First-principles data

* MoMnGaC in P-3m1, germanium-for-gallium substitution, 1 out of 8: PET-OMat-S (machine-learned potential) substitution energy E_sub 0.18 eV
* TiIr2In in P4/mmm: r2SCAN near-Fermi-level density of states (DOS, window half-width ≈ 0.2 eV) 0.365 states/eV per atom, ⟨vF⟩ 6.356 10⁵ m/s
* V5Mo2 in C2/m, (100)-oriented surface, 9.0 Å thick film: HSE06 work function Φ 3.85 eV
* SrAu4Sb in F-43m: HSE12s near-Fermi-level density of states (DOS, window half-width ≈ 0.4 eV) 0.293 states/eV per atom